Simulation summary

compound	symmetry	case	method	remark	result
bare amorphous InGaZnO4	-	Si atom (bonded to N and 3 C; one of 2 alike) of intact adsorbed SiMe3(NHSiMe3), coverage 0.86 per nm²	HSE06 ΔSCF on r2SCAN+rVV10 geometries	not checked against measurements; one small patch, and a learned potential made the glass; a bond of the surface opens	core-level Si 2p3/2 binding-energy shift (relative to Si bonded to N and 3 C in gaseous SiMe3(NHSiMe3)) 0.84 eV
N atom transfer from adsorbed CH2N to the Si-terminated C54-TiSi2(111) surface, leaving CH2*	-	-	rev-vdW-DF2	not checked against measurements	reaction energy (each species adsorbed separately) -0.67 eV
Pt(111) with a terrace Cl coverage of 0.9 nm⁻²	-	etch step *PtCl3 + *Cl → PtCl4(g) (the Pt is an adatom, and takes Cl from the terrace), 1.07 nm² supercell	r2SCAN+rVV10	not checked against measurements; its electronic state is in doubt; the open-shell product is less sure	reaction energy (to the separated products) 4.96 eV; desorption energy of the gaseous product 4.88 eV; desorption energy of the gaseous product (from its lowest adsorbed form found) 4.95 eV
HBr* on W(110)	-	-	rev-vdW-DF2	this method missed its lab check	adsorption energy (negative if bound) -0.45 eV
water-induced Si-C bond scission in the Si(OH)3-CH2CH2SiH3 cluster model of SiC or SiCO in aqueous solution	-	adduct-free direct route in pure H₂O, 3 explicit waters in addition to the reactants	ωB97M-V/SMD//B3LYP-D4	this method missed its lab check	Gibbs energy barrier at 25 °C (largest rise from the reactants or any minimum reached first) 200.6 kJ/mol; log10 of the Eyring rate per bond in s⁻¹ (25 °C, in pure water) -22.3
aqueous oxidation of the Si-Sb bond of SiH2(OH)-SbH2 (a cluster model of antimony-doped silicon) by HO2⁻	-	3 extra explicit H2O, [etchant] = 1 M, multistep oxidation pathway	r2SCAN-D4/SMD//B3LYP-D4	this method missed its lab check; the change with temperature is unreliable	log10 of the Eyring rate per bond in s⁻¹ (80 °C, 1 mol/L of etchant) 7.3
polar orthorhombic (Pca21) Hf0.5Zr0.5O2 with Er on 12.5% of the cation sites and compensating vacancies on 3.12% of the O sites	-	stress-free, one quasi-random Hf14Zr14Er4O62 cell, uniform polarization reversal with oxygen crossing the cation planes, through Pbcm	r2SCAN meta-GGA	the same calculation in r2SCAN+rVV10 missed its lab check; real films switch at far lower fields	intrinsic coercive field from the path's steepest slope (forward) 23.5 MV/cm; intrinsic coercive field from the path's steepest slope (backward) 29.7 MV/cm
gas-phase dissociation TiMeCl2 → TiCl2 + CH3	-	-	ωB97M-V//ωB97X-D3(BJ)	not checked against measurements	bond dissociation energy at 0 K 2.47 eV
Si–H bond-breaking reaction of Si(OH)3-H with water in the aqueous phase	-	3 additional explicit water molecules, pure water, associative mechanism	ωB97M-V/SMD//B3LYP-D4	this method missed its lab check; the change with temperature is unreliable	Gibbs energy barrier at 80 °C (largest rise from the reactants or any minimum reached first) 115.2 kJ/mol; log10 of the Eyring rate per bond in s⁻¹ (80 °C, in pure water) -4.2; Gibbs energy barrier at 160 °C (largest rise from the reactants or any minimum reached first) 129.0 kJ/mol; log10 of the Eyring rate per bond in s⁻¹ (160 °C, in pure water) -2.6
reaction MgI2(g) + e⁻ → MgI⁻(g) + I(g)	-	-	ωB97M-V//ωB97X-D3(BJ)	not checked against measurements	thermochemical threshold energy at 0 K 1.55 eV
amorphous In-Ga-Zn oxide (In:Ga:Zn = 2:1:3)	-	O atom (neighbours Zn at 1.94 Å (which has 4 O), In at 2.15 Å (5 O), Zn at 2.16 Å (5 O), In at 2.24 Å (5 O); 3.34 Å from the defect) at an O vacancy holding one H (charge +1; as H on metal; the missing O was bonded to 1 In and 2 Zn; nearest metals Zn at 2.0 Å, Zn at 2.2 Å, In at 2.5 Å, Zn at 3.0 Å and In at 3.1 Å)	HSE06 on r2SCAN geometries	such values missed their lab check; a learned potential made the glass	quadrupole coupling C_Q of ¹⁷O -3.99 MHz; field-gradient asymmetry η 0.88
Si	Fd-3m	(311) surface, 18.0 Å slab, with a stepped cut in a cell of 7.69 × 13.33 Å at 73°, on one of the slab's two faces, for the Si atom 0.47 Å below the outermost atom	r2SCAN meta-GGA	-	Bader charge -0.35 e; shortest Si-Si distance 2.274 Å